Calculated properties

α-P2W, neutral copper at an interstitial site, cell size N_atoms = 36 | r2SCAN meta-GGA (remark: doubtful: the average over energy may be far from the value at the Fermi level itself, and can even change the other way) | mean density of states in a window of roughly ±0.4 eV centred on EF 0.269 states/eV per atom
Co7Pd in P-6m2, neutral Co vacancy (site 3 of 3), 24-atom cell | r2SCAN meta-GGA | mean density of states in a window of roughly ±0.4 eV centred on EF 0.795 states/eV per atom | degree of spin polarisation around EF -68.15 % | total magnetic moment per cell 38.14 μ_B | maximum site-projected spin moment 2.021 μ_B
Co11Ir3 in P-6m2, No. 187, gold atom occupying an iridium lattice site (site 1 of 2), 16.7% Au-doped | DFT (PBEsol) | mean density of states in a window of roughly ±0.4 eV centred on EF 1.135 states/eV per atom | degree of spin polarisation around EF -27.79 % | total magnetic moment per cell 35.41 μ_B | maximum site-projected spin moment 1.689 μ_B
IrAg2Zn5 in C2/m | OFR2 | mean density of states in a window of roughly ±0.4 eV centred on EF 0.289 states/eV per atom